Formula; System; Functional; Remark; Fermi-contact hyperfine coupling a for silicon-29 [MHz]; A_dip(²⁹Si) (A∥ = A_iso + 2A_dip) [MHz]
diamond cubic Si; V_Si–Hᵢ pair, charge 0, spin 1/2, about Cs symmetry, nucleus: Si with 4 Si at 2.36 Å, 5.9 Å from the atom with the most spin, mean of 2 alike; DD-PBE0 on HSE06 geometries; the isotropic part lacks core polarization; -12.2; -2.05